Al(CH$_{2}$CHCH$_{2}$)I adsorbed on the Al/Co-terminated CoAl(110) surface / rev-vdW-DF2 / Al-C bond length within the adsorbate 1.99 Å / longest C-C bond length within the adsorbate 1.51 Å / C-H bond length within the adsorbate 1.17 Å / Al-I bond length within the adsorbate 2.81 Å
Al(CH3CH(CH2)CH3)3 adsorbed on Al/Ni-terminated NiAl(110) precovered with 3.0 (Cp) per nm², supercell area of 1.64 nm² / rev-vdW-DF2 (remark: it may split as it lands) / Al-C bond length within the adsorbate 2.00 Å / longest C-C bond length within the adsorbate 1.54 Å